DFT results

Compound & System & Theory & Remark & Result \\
\hline
β-Si$_{3}$N$_{4}$(0001) terminated with 6.0 Cl/nm² and 6.0 NH/nm² & reaction MoCl5 → MoCl4(Cl)* + Cl* (in which the surface's Si-Cl bond parts, with what it took from the surface in brackets), 1.50 nm² cell & r²SCAN+rVV10 & - & length of the new Cl-Si bond in the product 2.07 Å \\
chlorinated monoclinic HfO$_{2}$(-111) slab with a terminal Cl density of 2.3 nm⁻² and a bridging Cl density of 6.9 nm⁻² & Mo(CO)6 adsorbed, 1.31 nm² cell, gas at 10 Pa & transition-state theory on HSE06-D3(BJ)//r²SCAN+rVV10 & not checked against measurements; includes the strain of a crowded layer & log10 of the equilibrium fractional coverage by the intact molecule, ignoring reactions (250 °C) -7.7 \\
bare W(110) & reaction Ta(NtBu)(NMe2)3 → C10H26N4Ta* + H* (by C-H scission; Ta(NtBu)(NMe2)3 = (tert-butylimido)tris(dimethylamido)tantalum) at a full inhibitor layer of aniline (bound by aniline → C6H6N* + ½ H2; 2.7 per nm²), 1.48 nm² cell, gas at 10 Pa & transition-state theory on rev-vdW-DF2//r²SCAN+rVV10 & not checked against measurements; a product has no bond to the surface, and might desorb; an unconfirmed saddle; assumes that the H is carried off; the inhibitors move aside, over an unknown barrier; with estimated vibrations & log10 of the net rate per site in s⁻¹, ignoring competing reactions (150 °C) -9.3; log10 of the net rate per site in s⁻¹, ignoring competing reactions (250 °C) -8.8; log10 of the net rate per site in s⁻¹, ignoring competing reactions (350 °C) -8.5 \\
hydroxylated rutile SnO$_{2}$(110) with terminal and bridging OH at 4.7 and 4.7 per nm² respectively & reaction O-H* + MoO2Cl2 → O-MoO2Cl* + HCl at a full inhibitor layer of (dimethylamino)trimethylsilane (bound by SiMe3(NMe2) + H* → SiC3H9* + C2H7N; 2.3 per nm²), less one molecule per cell,, 1.29 nm² cell & r²SCAN+rVV10 & sensitive to the slab's thickness & Bader charge of the reacting O atom at the transition state -1.18 e; Bader charge of the reacting H atom at the transition state 0.46 e; Bader charge of the reacting Mo atom at the transition state 2.65 e; Bader charge of the reacting Cl atom at the transition state -0.51 e \\
amorphous WO3 with 4.1 OH per nm² (a model of tungsten's native oxide), carrying the product of O-H* + Ru(cymene)(chd) → O-Ru(chd)(cymene·H)* & reaction Ru(chd)(cymene·H)* + H2 → RuH(chd)* + cymene·H2 (with further changes of bonds), 1.46 nm² cell, gas at 10 Pa & transition-state theory on optB88-vdW//r²SCAN+rVV10 & not checked against measurements; a lower path may exist; one patch of a glass that a learned potential made; other bonds change too & log10 of the reverse rate constant in s⁻¹ (250 °C) 4.8 \\
clean Cu(111) surface & reaction [C4H9S]* + AlH3(NMe3) → [C4H9S]AlH3* + NMe3 (AlH3(NMe3) = trihydrido(trimethylamine)aluminium) at a full inhibitor layer of butanethiol (bound by BuSH → C4H9S* + ½ H2; 6.1 per nm²), 1.48 nm² cell & rev-vdW-DF2//r²SCAN+rVV10 & not checked against measurements; a higher saddle may lie on the way & transition-state energy (relative to the separated reactants) 2.31 eV; activation barrier (from the adsorbed state) 2.57 eV \\
model native oxide of copper, Cu$_{2}$O(100) with 5.6 bridging OH per nm², holding the surface product of O-H* + WF$_{6}$ → O-WF$_{5}$* + HF & H2 adsorbed, 1.43 nm² cell, gas at 10 Pa & transition-state theory on r²SCAN+rVV10 & not checked against measurements & log10 of the equilibrium fractional coverage by the intact molecule, ignoring reactions (250 °C) -7.7 \\
hydroxyl-covered wurtzite ZnO(0001) (bridging OH coverage 5.6 nm⁻²) & reaction O-[C3H9Si]* + MoCl5 → O-MoCl4* + [C3H9Si]Cl at a full inhibitor layer of (dimethylamino)trimethylsilane (bound by SiMe3(NMe2) + H* → SiC3H9* + C2H7N; 2.8 per nm²), 1.44 nm² cell & r²SCAN+rVV10 & not checked against measurements; a surface atom is drawn up, over an unknown barrier; may be too low, as electrons probably enter the slab's coarsely sampled conduction band; other bonds change too; the polar slab has an unscreened field & reaction energy (from the separated reactants to the adsorbed products) -2.16 eV; reaction energy (from the separated reactants to the separated products) -2.14 eV \\
α-cristobalite SiO2(101) with 4.9 NH2 per nm² & reaction N-H* + HfCp(NMe2)3 → N-Hf(C5H5)(NMe2)2* + HNMe2 (HfCp(NMe2)3 = (cyclopentadienyl)tris(dimethylamido)hafnium), 1.63 nm² cell & optB88-vdW//r²SCAN+rVV10 & not checked against measurements; the slab has a lower form; the surface is metastable, as it has a lower form & reaction energy (from the separated reactants to the adsorbed products) -0.99 eV; reaction energy (from the separated reactants to the separated products) -0.73 eV; reaction energy (from the separated reactants to the separated products, with the surface annealed) -0.86 eV; desorption energy of the gaseous product 0.26 eV \\
bare TiN(100) & reaction [CH3O3S]* + MoCl5 → Cl* + [CH3O3S]MoCl4* at a full inhibitor layer of methanesulfonic acid (bound by MeSO3H → CH3SO3* + ½ H2; 5.6 per nm²), less one molecule per cell,, 1.78 nm² cell, gas at 10 Pa & transition-state theory on optB88-vdW//r²SCAN+rVV10 & not checked against measurements; each molecule is taken to wait as the bound ion; from a constrained structure, not a true saddle; the adsorbed precursor is ionized, so this holds only at about one per cell; with estimated vibrations & log10 of the rate constant of the reaction from the adsorbed state in s⁻¹ (400 °C) -19.6 \\
bare Ru(0001) & reaction [C8H17S]* + Ru(EtCp)2 → EtCp* + [C8H17S]Ru(EtCp) (Ru(EtCp)2 = bis(ethylcyclopentadienyl)ruthenium) at a full inhibitor layer of 1-octanethiol (bound by OctSH → C8H17S* + ½ H2; 5.7 per nm²), less one molecule per cell,, 1.57 nm² cell & r²SCAN+rVV10 & not checked against measurements; a higher saddle may lie on the way; an inhibitor lifts off the surface, over an unknown barrier; from a constrained structure, not a true saddle; includes a rearrangement of the surface; the reference layer relaxed to a lower form; the top may be a constrained point on the way into the layer & transition-state energy (relative to the separated reactants) 2.81 eV; activation barrier (from the adsorbed state) 3.35 eV \\
a-MoO$_{3}$ surface (4.1 OH nm⁻²) representing the native oxide of molybdenum & reaction O-H* + Ru(EtCp)2 → O-Ru(EtCp)* + EtCpH (Ru(EtCp)2 = bis(ethylcyclopentadienyl)ruthenium) at a full inhibitor layer of acetic acid (bound by AcOH + OH* → C2H3O2* + H2O; 4.1 per nm²), less one molecule per cell,, 1.46 nm² cell, gas at 10 Pa & transition-state theory on HSE06-D3(BJ)//r²SCAN+rVV10 & not checked against measurements; one patch of a glass that a learned potential made; the reference layer relaxed to a lower form; with estimated vibrations & Arrhenius activation energy of desorption of the gaseous product (250 °C) 1.36 eV; log10 of the rate constant of desorption of the gaseous product in s⁻¹ (250 °C) 5.5 \\